Computed values

Formula	Symmetry	Method	Remark	⟨dNN⟩ (Ge site, 3-fold coordination) [Å]
monoclinic CrGe₂MoS₂	P2/m	GGA-PBEsol	not the ground state	2.593